Computed values

HSE06-D3(BJ)//r²SCAN+rVV10 run on clean Si(001)-2×1 terminated by a monolayer of Ge, reaction As (adatom) + Ge (top layer) → As (top layer) + Ge (adatom) (an adatom's exchange into the top layer), 2.36 nm² slab cell (remark: not checked against measurements) finished: activation barrier = 0.71 eV, reverse barrier = 0.83 eV
ωB97M-V//r²SCAN+rVV10 run on hydroxylated α-Al2O3(0001), with 15.3 bridging OH per nm², reaction O-H* + O-SiH3* → (O)2SiH2* + H2 (later ligand exchange; following O-H* + SiH3(NiPr2) → O-SiH3* + HNiPr2; the grafted Si is bonded to one O of the surface), 1.37 nm² cell (remark: r2SCAN+rVV10 missed its lab check on barriers) finished: activation barrier = 1.52 eV, reverse barrier (from the adsorbed products) = 1.87 eV
ωB97M-V//r²SCAN+rVV10 run on α-cristobalite SiO₂(101) surface with a single-silanol density of 4.9 nm⁻², reaction O-Hf(C5H5)(NMe2)2* → O-HfH(C5H5)(NMe2)* + MeN=CH2 (β-hydride elimination; following O-H* + HfCp(NMe2)3 → O-Hf(C5H5)(NMe2)2* + HNMe2; the grafted Hf is bonded to one O of the surface), 1.63 nm² slab cell (remark: not checked against measurements; a lower path may exist) finished: activation barrier = 2.16 eV, reverse barrier (from the adsorbed products) = 0.52 eV, overall barrier (largest rise from any state to a later one, desorption included) = 2.29 eV
ωB97M-V//r²SCAN+rVV10 run on non-crystalline Ta₂O₅ with 4.7 surface OH groups per square nanometer, reaction Hf(OiPr)4 → Hf(OiPr)3* + OiPr* (Hf(OiPr)4 = tetraisopropoxohafnium), lateral cell area: 1.27 nm² (remark: r2SCAN+rVV10 missed its lab check on barriers; crowded by its periodic images; one patch of a glass that a learned potential made; the adsorbed molecule has a nearly broken bond; the saddle may be that of another motion; the slab has a lower form) finished: activation barrier (from the adsorbed state) = 1.18 eV
HSE06-D3(BJ)//r²SCAN+rVV10 with a CCSD(T) cluster correction run on otherwise Cl-covered Si(001)-2×1 with rebonded SB steps, reaction Cl* + H* → HCl(g) (recombinative desorption) at two neighbouring rebonded atoms at a step's foot (Si-Cl and Si-H), 4.73 nm² cell (remark: r2SCAN+rVV10 missed its lab check on barriers; the saddle may be that of another motion) finished: activation barrier = 3.00 eV, reverse barrier (from the adsorbed products) = 0.05 eV
HSE06-D3(BJ)//r²SCAN+rVV10 run on chlorinated monoclinic HfO2(-111), with 2.3 terminal Cl and 6.9 bridging Cl per nm², etch step *HfCl2 + *O + HF(g) + H2O(g) → *HfCl2-F + *O-H + H2O(g) (HF splitting its H-F bond over HfCl2 and O, with H2O as the proton's relay), at a site where one Hf atom starts bonded to O at 1.98, O at 2.03, O at 2.06, O at 2.17, O at 2.31, Cl at 2.42, Cl at 2.73 Å, 1.31 nm² cell (remark: not checked against measurements; a barrierless path may exist; a higher saddle may lie on the way; includes the strain of a crowded layer) finished: activation barrier (from the adsorbed state) = 1.30 eV, transition-state energy (relative to the separated reactants) = 0.48 eV, reverse barrier (from the adsorbed products) = 0.07 eV
HSE06-D3(BJ)//r²SCAN+rVV10 run on bare GaN(10-10), reaction Hf(NMe2)4 → Hf(NMe2)3* + NMe2* (dissociative adsorption), 0.99 nm² cell (remark: r2SCAN+rVV10 missed its lab check on barriers; a higher saddle may lie on the way; crowded by its periodic images; other bonds change too) finished: activation barrier (from the adsorbed state) = 0.55 eV, transition-state energy (relative to the separated reactants) = -4.45 eV, reverse barrier = 0.10 eV
HSE06-D3(BJ)//r²SCAN+rVV10 run on hydroxylated wz-ZnO(0001) slab with a bridging OH surface density of 5.6 nm⁻², reaction O-H* + Hf(NMe2)4 → O-Hf(NMe2)3* + HNMe2 (Hf(NMe2)4 = tetrakis(dimethylamido)hafnium), lateral cell area: 1.08 nm² (remark: r2SCAN+rVV10 missed its lab check on barriers; crowded by its periodic images; includes a rearrangement of the surface; the polar slab has an unscreened field) finished: activation barrier (from the adsorbed state) = 0.43 eV
rev-vdW-DF2//r²SCAN+rVV10 run on otherwise H-passivated Ge(001) 2×1 strained −3.0% in plane, reaction B2H6(g) → BH3* + BH3(g) (dissociative adsorption) at the two atoms of one dimer (bare Ge and bare Ge), 2.41 nm² slab cell (remark: r2SCAN+rVV10 missed its lab check on barriers; a lower path may exist; no saddle was found) finished: activation barrier (from the adsorbed state) = 1.40 eV, overall barrier (largest rise from any state to a later one, desorption included) = 1.40 eV
r²SCAN+rVV10 run on clean (111) surface of copper, reaction C6H13S* → C6H13* + S* at a full inhibitor layer of hexanethiol (bound by HexSH → C6H13S* + ½ H2; 6.1 per nm²), lateral cell area: 1.48 nm² (remark: this method missed its lab check on layers' densities and losses) finished: activation barrier = 1.56 eV
r²SCAN+rVV10 run on clean tungsten (110) surface, reaction N2H4 → NHNH2* + H* (dissociative adsorption), 1.13 nm² slab cell (remark: this method missed its lab check on barriers) finished: activation barrier (from the adsorbed state) = 0.60 eV, transition-state energy (relative to the separated reactants) = -1.44 eV, reverse barrier = 2.04 eV
PBE0-D3(BJ) on r²SCAN+rVV10 geometries run on amorphous Nb2O5, reaction Nb-O + H2O → Nb-OH + H-O of one molecule with one Nb-O bond, at one 2 Å bond picked as typical, with the attacked Nb bonded to 6 O, and the leaving O to 2 Nb at an angle of 163° to the bond (remark: barely checked against measurements; a learned potential made the glass; other bonds change too; probably about 0.2 eV too low, to judge by coupled cluster on molecules; the search is unsure in glasses with a metal; includes the molecule's move from another atom, where it may react more easily; the attacked bond doesn't fully break) finished: activation barrier (from the molecule's lowest state beside the bond) = 1.36 eV
HSE06-D3(BJ)//r²SCAN+rVV10 run on amorphous MoO3 with 4.1 OH per nm² (a model of molybdenum's native oxide), reaction C2H5O* → C2H4O + H* at a full inhibitor layer of ethanol (bound by EtOH + OH* → C2H5O* + H2O; 3.4 per nm²), 1.46 nm² cell (remark: r2SCAN+rVV10 missed its lab check on layers' densities and losses; from a constrained structure, not a true saddle; one patch of a glass that a learned potential made) finished: activation barrier = 1.19 eV
HSE06-D3(BJ)//r²SCAN+rVV10 run on adsorbate-free GaN(10-10), reaction Be (adatom) + Ga (top layer) → Be (top layer) + Ga (adatom) (an adatom's exchange into the top layer), 1.32 nm² slab cell (remark: not checked against measurements) finished: activation barrier = 0.49 eV, reverse barrier = 2.49 eV
r²SCAN+rVV10 run on hydroxylated MgO(111), with 13.1 bridging OH per nm², reaction O-H* + InMe3 → O-InMe2* + CH4 (first ligand exchange), 0.91 nm² cell (remark: this method missed its lab check on barriers) finished: activation barrier (from the adsorbed state) = 0.82 eV, transition-state energy (relative to the separated reactants) = -0.34 eV, reverse barrier (from the adsorbed products) = 1.30 eV, overall barrier (largest rise from any state to a later one, desorption included) = 0.82 eV
ωB97M-V//r²SCAN+rVV10 run on β-Si₃N₄(0001) with surface densities of 6.0 NH₂/nm² and 6.0 NH/nm², etch step (*N)2(*NH)Si(NH2) + HF(g) → (*N)2(*NH)SiF + NH3(g) (HF replacing NH2), lateral cell area of 1.50 nm² (remark: r2SCAN+rVV10 missed its lab check on barriers) finished: activation barrier (from the adsorbed state) = 0.92 eV, transition-state energy (relative to the separated reactants) = 0.24 eV, reverse barrier (from the adsorbed products) = 1.53 eV
optB88-vdW//r²SCAN+rVV10 run on OH-terminated wz-CoO(0001), 5.7 bridge-bonded OH per nm², a model for cobalt's native oxide, reaction Ru(EtCp)2 → C14H17Ru* + H* (by C-H scission, and then H2O leaves to the gas, taking the surface's OH with it; Ru(EtCp)2 = bis(ethylcyclopentadienyl)ruthenium), lateral cell area: 1.40 nm² (remark: r2SCAN+rVV10 missed its lab check on barriers; an approximate top, which may be no true saddle; other bonds change too; this method nearly closes the oxide's gap) finished: activation barrier (from the adsorbed state) = 0.90 eV, transition-state energy (relative to the separated reactants) = -0.21 eV
HSE06-D3(BJ)//r²SCAN+rVV10 run on clean Si0.5Ge0.5(001)-2×1, strained to the lattice of Si (−2.0%), reaction SiH2Cl2(g) → SiHCl2* + H* (dissociative adsorption; SiHCl2 goes to the Si atom and H to the Ge atom) at the two atoms of one dimer (bare Si and bare Ge), 2.36 nm² cell (remark: r2SCAN+rVV10 missed its lab check on barriers; one random arrangement of the alloy) finished: activation barrier (from the adsorbed state) = 0.50 eV, transition-state energy (relative to the separated reactants) = -0.12 eV, reverse barrier = 2.04 eV, overall barrier (largest rise from any state to a later one) = 0.50 eV
rev-vdW-DF2//r²SCAN+rVV10 run on adsorbate-free Si₀.₇₅Ge₀.₂₅(001)-(2×1) with its in-plane lattice constrained to that of Si (−1.0%), reaction Si2H6(g) → Si2H5* + H* (dissociative adsorption; Si2H5 goes to the Ge atom and H to the Si atom) at the two atoms of one dimer (bare Si and bare Ge), 2.36 nm² slab cell (remark: r2SCAN+rVV10 missed its lab check on barriers; one random arrangement of the alloy) finished: activation barrier (from the adsorbed state) = 0.38 eV, transition-state energy (relative to the separated reactants) = -0.21 eV, reverse barrier = 1.64 eV, overall barrier (largest rise from any state to a later one) = 0.38 eV
rev-vdW-DF2//r²SCAN+rVV10 run on bare Ru(0001), reaction BuNH2 → C4H10N* + H* (by N-H scission; BuNH2 = butylamine), 1.01 nm² cell (remark: r2SCAN+rVV10 missed its lab check on barriers) finished: activation barrier (from the adsorbed state) = 1.18 eV, transition-state energy (relative to the separated reactants) = -0.43 eV
r²SCAN+rVV10 run on hydroxylated monoclinic ZrO2(-111), with 4.5 bridging OH per nm², reaction O-H* + O-Hf(NMe2)3* → (O)2Hf(NMe2)2* + HNMe2 (later ligand exchange; following O-H* + Hf(NMe2)4 → O-Hf(NMe2)3* + HNMe2; the grafted Hf is bonded to two O of the surface), 1.33 nm² cell (remark: this method missed its lab check on barriers; may be largely strain) finished: activation barrier = 1.20 eV, reverse barrier (from the adsorbed products) = 1.02 eV
r²SCAN on r²SCAN+rVV10 geometries run on amorphous Si2N2O, reaction Si-O + H2O → Si-OH + H-O of one molecule with one Si-O bond, at the bond with the lowest transition state found (remark: barely checked against measurements; a learned potential made the glass; probably about 0.2 eV too low, to judge by coupled cluster on molecules; the attacked bond doesn't fully break) finished: activation barrier (from the molecule's lowest state beside the bond) = 0.55 eV
rev-vdW-DF2 on r²SCAN+rVV10 geometries run on a-SrTiO₃, reaction Ti-O + H2O → Ti-OH + H-O of one molecule with one Ti-O bond, one site chosen for a low-lying TS, bond length 1.8 Å, attacked Ti neighbors: 5 O, leaving O neighbors: 1 Ti + 3 Sr, angles to the bond: 100°, 100°, 106° (remark: barely checked against measurements; a learned potential made the glass; other bonds change too; probably about 0.2 eV too low, to judge by coupled cluster on molecules; the search is unsure in glasses with a metal; includes the molecule's move from another atom, where it may react more easily; the attacked bond doesn't fully break; a higher saddle may lie on the way) finished: activation barrier (from the molecule's lowest state beside the bond) = 0.34 eV
rev-vdW-DF2//r²SCAN+rVV10 run on clean (100) surface of TiN, reaction HfCp2Me2 → C12H15Hf* + H* (by C-H scission, with the H going to the surface's N; HfCp2Me2 = bis(cyclopentadienyl)dimethylhafnium), lateral cell area: 1.16 nm² (remark: r2SCAN+rVV10 missed its lab check on barriers) finished: activation barrier (from the adsorbed state) = 1.03 eV, transition-state energy (relative to the separated reactants) = 0.23 eV